Computed values

| Compound | Space group | Functional | Remark | Magnetic moment [μB per atom] |
|---|---|---|---|---|
| InWO4 | Cmmm | r2SCAN+U | the magnetic order is undecided | 0.17 |
| Ga4SiSb2Te | I-42m | HSE06+D3 | - | 0.00 |
| CuIn3As2Se2 | Cmm2, orthorhombic | r2SCAN+rVV10 | - | 0.00 |
| ordered Mg0.8Zn0.2Se | R3m, rhombohedral | hybrid DFT (HSE06) | - | 0.00 |
| Nb10Ge6C | P-31m, trigonal | DFT (r2SCAN) | - | 0.00 |
| intermetallic Ba2Sr5Ca5 | C2/m, monoclinic | DFT (r2SCAN) | - | 0.00 |
| BSe | R-3m, rhombohedral | HSE06+D3 | - | 0.00 |
| intermetallic Ca2Ga3 | Immm, orthorhombic | DFT (r2SCAN) | - | 0.00 |